Calculated properties

Sr3Ta2TiO9 (space group P-3m1), ε_[11-20] = -2.4%, uniaxial by PBEsol+D3(BJ)-ATM -> density of electronic states g(E) within roughly 0.4 eV on either side of the Fermi level 0.211 states/eV per atom, strain energy 5.231 meV per atom, uniaxial stress (+ tensile, − compressive) -5.648 GPa
NbS2 (space group P63/mmc), ε_[11-20] = -3%, uniaxial by rVV10 -> density of electronic states g(E) within roughly 0.4 eV on either side of the Fermi level 0.594 states/eV per atom, strain energy 8.514 meV per atom, uniaxial stress (+ tensile, − compressive) -4.845 GPa
CrIr2Ni9 (space group P4/mmm), keeping the CrFe2Ni9 lattice by PBEsol -> density of electronic states g(E) within roughly 0.4 eV on either side of the Fermi level 1.507 states/eV per atom, spin polarization ratio near the Fermi energy 12.16 %, modulus of rigidity (Hill average) 134.2 GPa, aggregate Young's modulus Y (VRH) 352.7 GPa, elastic stiffness c11 431.3 GPa, elastic stiffness c12 268.3 GPa
CaTaNbIr3 (space group I4/mmm) by vdW-DF-cx -> density of electronic states g(E) within roughly 0.4 eV on either side of the Fermi level 0.795 states/eV per atom
CrPd6In (space group P4/mmm), ε_[100] = +0.5%, uniaxial by GAM -> density of electronic states g(E) within roughly 0.4 eV on either side of the Fermi level 0.892 states/eV per atom, largest local magnetic moment (spin contribution) 3.290 μB
ordered TiS1.5Se0.5 (space group C2/m) by rev-vdW-DF2 -> density of electronic states g(E) within roughly 0.4 eV on either side of the Fermi level 0.300 states/eV per atom
MnRu2Zn (space group R-3m) by r2SCAN -> density of electronic states g(E) within roughly 0.4 eV on either side of the Fermi level 0.864 states/eV per atom, largest local magnetic moment (spin contribution) 3.076 μB
TaPtGe (space group Pnma) by PBEsol -> density of electronic states g(E) within roughly 0.4 eV on either side of the Fermi level 0.549 states/eV per atom, modulus of rigidity (Hill average) 40.27 GPa, aggregate Young's modulus Y (VRH) 113.7 GPa, VRH Poisson's ratio 0.411, longitudinal sound velocity v_l (polycrystalline) 4.115 km s⁻¹, transverse acoustic velocity v_T in polycrystalline form 1.595 km s⁻¹